Calculated properties

formula & space group & system & functional & remark & result \\
\hline
ScBr2I & P63/mmc & on the lattice of TlBr2I & PBEsol & - & lowest Γ-point phonon frequency excluding acoustic modes (imaginary reported as negative) -133.1 cm-1 \\
Ba$_2$BiSbO$_2$Te$_3$ & Cm & - & r2SCAN & - & volume 30.4 Å³ per atom \\
Mg$_2$CdZnTeSe$_3$ & Pmm2 & - & PBEsol+U & - & mixing enthalpy with respect to Pmm2 Mg$_2$CdZnTe$_4$ and Pmm2 Mg$_2$CdZnSe$_4$ 9.154 meV atom⁻¹ \\
PdSiS3 & C2/m & - & rVV10 & without LO-TO splitting & top zone-centre optical mode 534 cm-1 \\
rhombohedral LaFeO3 & R-3c & -2.4% biaxial strain in the (0001) plane & AM05 & - & theoretical band gap E$_g$ 0.00 eV \\
MgAg2 & C2/c & - & PBEsol & - & density ρ 7.719 g/cc; mean nearest-neighbor separation 2.825 Å; cell length a 8.540 Å; b lattice parameter 5.056 Å; unit cell dimension c 5.847 Å; conventional-cell β 125.1 deg \\
CaAs2N4 & Cc & - & DD-RSH-CAM & - & theoretical band gap E$_g$ 4.35 eV \\
CuInI$_4$ & I$\bar{4}$ & - & TPSSh & - & theoretical E$_g$ (direct) 2.143 eV \\